First-principles data

1. SiO₂ (amorphous, ordinary density, from bond switching), one He atom, energetically preferred site in one glass model, centered 3.05 Å from the nearest atom of the unperturbed network, closest approach He–O at 3.06 Å, guest at rest: r2SCAN+rVV10 (remark: the glass is a bond-switching model) harmonic wavenumber of the guest with the glass held still (highest mode) 90 cm-1, harmonic wavenumber of the guest with the glass held still (2nd highest mode) 60 cm-1
2. Si₂₇C₁₈O₄₅H₅₄ model of organosilicate glass (SiCOH) with a methyl-to-silicon ratio of 2:3, one CH4 molecule, saddle-point configuration at the limiting constriction of one cell, centered 1.77 Å from the nearest atom of the unperturbed glass matrix, minimum contact distance 2.15 Å (H to H): r2SCAN+rVV10 (remark: the glass is a bond-switching model; the gas only turns or shifts at the saddle; one of the path's saddles is unconfirmed, so the barrier may be too low; a lower path may be missing; the top is approximate, as no saddle converged) harmonic wavenumber of the guest with the glass held still (7th highest mode) 1330 cm-1, harmonic wavenumber of the guest with the glass held still (8th highest mode) 1320 cm-1, harmonic wavenumber of the guest with the glass held still (9th highest mode) 1310 cm-1, harmonic wavenumber of the guest with the glass held still (10th highest mode) 380 cm-1, harmonic wavenumber of the guest with the glass held still (11th highest mode) 230 cm-1, harmonic wavenumber of the guest with the glass held still (12th highest mode) 200 cm-1